Within r²SCAN shifted to the HSE06 gap, HfSnMoO6 (P42nm) is found to have a refractive index at 589 nm (across c) of 1.87 and a refractive index at 589 nm (along c) of 1.13.

Within r²SCAN shifted to the HSE06 gap with spin–orbit coupling, CsTlPbF4 (I4mm) is found to have a refractive index at 589 nm (across c) of 1.79 and a refractive index at 589 nm (along c) of 1.81.

Ba$_2$SrBi$_6$Ta$_6$O$_{27}$ (Immm) was studied in r²SCAN shifted to the HSE06 gap with spin–orbit coupling, where its refractive index at 589 nm (along a) equals 2.39, its refractive index at 589 nm (along b) equals 2.39 and its refractive index at 589 nm (along c) equals 2.32.

Within r²SCAN+rVV10 shifted to the HSE06 gap, the silver niobium vanadium sulfide Ag$_{15}$Nb$_2$V$_3$S$_{20}$ (P$\bar{4}$2m) is found to have a refractive index at 589 nm (across c) of 2.75 and a refractive index at 589 nm (along c) of 2.73.

Tl$_2$PdBr$_3$Cl (Amm2) was studied in r²SCAN+rVV10 shifted to the HSE06 gap, where its refractive index at 589 nm (along a) equals 2.05, its refractive index at 589 nm (along b) equals 2.30 and its refractive index at 589 nm (along c) equals 2.29.

Within r²SCAN+U+rVV10 shifted to the HSE06 gap, Fe2I5Br (P1) is found to have a refractive index at 589 nm (at 51° from c) of 2.63, a refractive index at 589 nm (at 38° from a) of 2.74 and a refractive index at 589 nm (at 16° from b) of 3.26.

Hf2ON2 (C2) was studied in r²SCAN shifted to the HSE06 gap, where its refractive index at 589 nm (at 33° from c) equals 2.54, its refractive index at 589 nm (along b) equals 2.66 and its refractive index at 589 nm (at 15° from a) equals 2.68.

Within r²SCAN+U+rVV10 shifted to the HSE06 gap, FrTiCl3 (C2/m) is found to have a refractive index at 589 nm (along a) of 1.80, a refractive index at 589 nm (along b) of 1.81 and a refractive index at 589 nm (along c) of 2.03.